Calculations on CsGeSb (No. 156) with WC yield a Voigt–Reuss–Hill shear modulus of 16.01 GPa, a Young's modulus (Voigt–Reuss–Hill average) of 40.48 GPa, a C11 of 55.52 GPa, a C12 of 16.69 GPa, a C13 of 18.19 GPa and a C33 of 41.85 GPa.
Calculations on Na₂HfF₆ (sodium hexafluorohafnate) (No. 189) with PBEsol yield a Voigt–Reuss–Hill shear modulus of 29.66 GPa, a Young's modulus (Voigt–Reuss–Hill average) of 77.16 GPa, a C11 of 102.0 GPa, a C12 of 50.65 GPa and a C13 of 30.41 GPa.
With SevenNet-0 (machine-learned potential), we obtain for Y3NiGa3Si2 (P-62m) a Voigt–Reuss–Hill shear modulus of 25.77 GPa, a Young's modulus (Voigt–Reuss–Hill average) of 69.90 GPa, a C11 of 99.87 GPa, a C12 of 68.01 GPa, a C13 of 64.77 GPa and a C33 of 141.1 GPa.
Calculations on SrSnF6 (Fm-3m) with PBEsol yield a Voigt–Reuss–Hill shear modulus of 18.78 GPa, a Young's modulus (Voigt–Reuss–Hill average) of 50.67 GPa, a C11 of 140.2 GPa, a C12 of 13.80 GPa and a C44 of 5.66 GPa.
With PBEsol, we obtain for RaInO₆I (No. 149) a Voigt–Reuss–Hill shear modulus of 32.60 GPa, a Young's modulus (Voigt–Reuss–Hill average) of 86.28 GPa, a C11 of 160.0 GPa, a C12 of 88.13 GPa and a C13 of 47.09 GPa.
Calculations on Co₂Ir₂Sb₄TeSe₃ (No. 1) with PBEsol yield a Voigt–Reuss–Hill shear modulus of 83.49 GPa, a Young's modulus (Voigt–Reuss–Hill average) of 206.5 GPa, a highest Γ-point phonon frequency of the simulation cell of 281.6 cm-1, an energy of mixing ΔE_mix (reference states: Ir₄Sb₄TeSe₃ and Co₄Sb₄TeSe₃, both in space group R3) of 3.978 meV atom⁻¹, a ν_H of 0.237 and a polycrystalline longitudinal elastic wave velocity v_l of 4.971 km/s.
Calculations on InGa5B2Sb8 (R3m) with MACE-MPA-0 (machine-learned potential) yield a Voigt–Reuss–Hill shear modulus of 23.03 GPa, a Young's modulus (Voigt–Reuss–Hill average) of 60.21 GPa, a C11 of 83.01 GPa, a C12 of 35.37 GPa, a C13 of 31.63 GPa and a C33 of 107.0 GPa.
Calculations on K₄BaSnSe₂Te₂ (No. 6) with PET-OMat-S+D3(BJ) (machine-learned potential) yield a Voigt–Reuss–Hill shear modulus of 4.13 GPa, a Young's modulus (Voigt–Reuss–Hill average) of 11.01 GPa, a ν_H of 0.333, a polycrystalline longitudinal elastic wave velocity v_l of 2.283 km/s, an isotropic aggregate V_S of 1.141 km/s and a θ_D^el of 108.6 K.
With MACE-MPA-0 (machine-learned potential), we obtain for Nb₅Ru₃ (No. 123) (remark: doubtful: the cell is unstable against strain in DFT) a Voigt–Reuss–Hill shear modulus of 43.36 GPa, a Young's modulus (Voigt–Reuss–Hill average) of 122.0 GPa, a C11 of 253.9 GPa, a C12 of 197.7 GPa, a C13 of 182.5 GPa and a C33 of 337.6 GPa.
Calculations on InGa₅NPAs₄ (No. 25) with PBEsol yield a Voigt–Reuss–Hill shear modulus of 44.74 GPa, a Young's modulus (Voigt–Reuss–Hill average) of 112.8 GPa, a ν_H of 0.261, a Vickers hardness predicted by an empirical model of 6.755 GPa, a polycrystalline longitudinal elastic wave velocity v_l of 5.068 km/s and an isotropic aggregate V_S of 2.884 km/s.
With SevenNet-l3i5 (machine-learned potential), we obtain for TiZrInGa (No. 99) (remark: doubtful: it relaxed to a cell whose proportions differ from the given one's by over 8%) a Voigt–Reuss–Hill shear modulus of 18.70 GPa, a Young's modulus (Voigt–Reuss–Hill average) of 52.70 GPa, a C11 of 119.5 GPa, a C12 of 80.72 GPa, a C13 of 91.74 GPa and a C33 of 100.4 GPa.
With PBEsol, we obtain for AuGaTe2 (I-42d) a Voigt–Reuss–Hill shear modulus of 16.92 GPa, a Young's modulus (Voigt–Reuss–Hill average) of 46.07 GPa, a C11 of 70.01 GPa, a C12 of 48.85 GPa, a C13 of 48.18 GPa and a C33 of 67.74 GPa.